compound, space group, method, atomic volume [Å³ per atom]
InGaSbAs, Pmm2, GGA-PBEsol, 28.9